First-principles data

Q: What does DFT-r2SCAN give for IrPdB (space group P21/m, #11)?
A: The permittivity at 633 nm (ε1) is -2.4 and the permittivity at 633 nm (ε2) is 18.

Q: What does DFT-r2SCAN give for antiperovskite Nd3InC?
A: The interband ε2 (3 eV) is 12 and the interband ε2 (5 eV) is 5.4.

Q: What does r2SCAN shifted to the HSE06 gap give for Nd3InS6 (space group Pnnm)?
A: The refractive index at long wavelengths is 2.66, the electronic permittivity is 7.07, the refractive index at 589 nm is 2.90, the birefringence at long wavelengths is 0.060, the birefringence at 589 nm is 0.126 and the onset of direct absorption at 1 per μm is 2.30 eV.

Task: estimate the DFT-r2SCAN result for Fe2CuAl (space group I4/mmm).
Answer: reflectance (450 nm) 50 %, reflectance (550 nm) 55 %, reflectance (633 nm) 60 % and reflectance (650 nm) 61 %